Simulation summary

According to GGA-PBEsol, a P_In center in zinc-blende indium(III) arsenide (F-43m, No. 216) (in the q = +2 charge state) (remark: the host's gap nearly or wholly closes in this functional) has a stretching force constant between P and As (the 4 nearest As) of 4.1 eV/Å².